PBEsol on r2SCAN geometries run on HfC (space group Fm-3m), manganese-for-hafnium substitution (Mn_Hf), rich limits from the elemental reference phases or the onset of spontaneous vacancy formation, neglecting secondary compound phases (remark: not checked against measurements) finished: defect formation energy of dissolved Mn, Hf-rich chemical potentials, bulk Mn reference = 3.05 eV, defect formation energy of dissolved Mn, C-rich chemical potentials, bulk Mn reference = 1.83 eV